formula; space group; case; functional; c33 [GPa]; c44 [GPa]; Poisson's ratio from the Hill-averaged bulk and shear moduli; empirical Vickers hardness estimate [GPa]; longitudinal sound speed in the polycrystalline material [km/s]; transverse wave speed cT in a polycrystalline solid [km/s]; experiment
4H-SiC; P6_3mc, hexagonal; initial structure: P63mc; GFN1-xTB (tight binding); 454.7; 114.0; 0.229; 20.39; 11.41; 6.768; "C33 = 553 GPa (4H, 300 K), C44 = 169 GPa (hexagonal (4H, 6H), single crystal, one value given for both 4H and 6H), Poisson's ratio = 0.21 (4H, 298 K), Knoop hardness = 24.26 GPa (4-layer polytype, ceramic, 300 g load, mixed 4H/6H, powder with 0.6 wt% O), longitudinal speed of sound = 13.5 km/s (4H); SiC (phase not stated): transverse speed of sound = 7.2 km/s (ceramic, armour-grade tile, density 3.155 g/cm3, ultrasonic)"